DFT results

| Crystal | Symmetry | Case | Theory | Remark | Result |
|---|---|---|---|---|---|
| CdZnGe4O10 | Amm2 | - | r2SCAN | - | electron band mass 0.24 m₀ |
| InSc3O6 | Pm | at 4 GPa | GLLB-SC | - | electron band mass 0.58 m₀ |
| In2Sc2YN5 | Cm | - | PBE | - | volume per atom 12.8 Å3/atom |
| SnPb7Pt2 | Cm | -1% biaxial strain in the (001) plane | PBEsol | - | unit-cell edge length a 9.314 Å; lattice constant b 9.298 Å; unit cell dimension c 6.035 Å; crystallographic density D_x 12.45 g/cm3; mean distance to the closest neighbouring atom 2.851 Å; shortest Pt–X distance (X in the first shell) 2.738 Å |
| Hf2CTa | Imm2 | - | LDA | doubtful: it includes the strain energy of another functional's geometry | enthalpy of formation -0.11 eV atom⁻¹ |
| Ni4N | P-43m | - | PBE | - | DOS near E_F (about ±0.2 eV) 0.889 states/eV per atom |
| GeSiO4 | Cmmm | at 4 GPa | PBE | - | frequency of the lowest Γ-point optical mode (negative values denote imaginary frequencies) 179.5 cm-1; average high-frequency dielectric constant 3.890; static refractive index n(0) averaged over directions 1.972 |
| Zn2Cd2S3Se | Pmm2 | - | LDA | - | unit-cell edge length a 3.927 Å; lattice constant b 3.952 Å; unit cell dimension c 11.33 Å; crystallographic density D_x 5.012 g/cm3; mean distance to the closest neighbouring atom 2.396 Å |
| In6PAs5 | P3m1 | - | PET-OMAD-S (machine-learned potential) | - | stiffness matrix element C44 22.78 GPa; isotropic Poisson ratio (VRH) 0.294; Vickers hardness (empirical model) 3.982 GPa; longitudinal sound speed in the polycrystalline material 4.069 km s⁻¹; transverse sound velocity v_t of the polycrystalline aggregate 2.199 km s⁻¹; θ_D from elastic constants 241.3 K |
| ordered Sn1.5Ge1.5N4 | Pm | +2.25% biaxial strain in the (001) plane | PBEsol | - | theoretical minimum direct band gap 0.686 eV |
| Nb3Ta3Ti2C4 | P3m1 | -0.5% uniaxial strain along [0001] | optB88-vdW | - | DOS near E_F (about ±0.4 eV) 0.578 states/eV per atom; ΔE vs. the undeformed cell 0.317 meV per atom; stress along the uniaxial loading direction (positive for tension) -1.858 GPa |
| MgCd2Se3 | P3m1 | +3% uniaxial strain along [1-100] | r2SCAN0 | - | theoretical minimum direct band gap 2.902 eV |